PBEsol run on Si diffusion along the coincidence interface of Mo(110) with β-Si3N4(0001), matched at 15:2 surface cells, rotated by 19.5°, Si3N4 strained by 3.6% and 1.5% (remark: the same calculation in r2SCAN missed its lab check; an idealized interface) finished: substitutional Si energy relative to the most stable Si site there = 0.00 eV, excess energy of the Si_Mo–V_Mo defect complex over the most favorable Si state there = 0.84 eV, Si interstitial(cy) energy relative to the Si ground-state configuration there = 0.69 eV
RPBE run on Si diffusion along the coincident-site Cu(111)/TaN(0001) heterointerface (N-terminated, WC-type TaN), matched at 4:3 surface cells, rotated by 30°, TaN strained by -0.6% and -0.6% (remark: the same calculation in r2SCAN missed its lab check; an idealized interface) finished: substitutional Si energy relative to the most stable Si site there = 0.00 eV, excess energy of the Si_Cu–V_Cu defect complex over the most favorable Si state there = 0.19 eV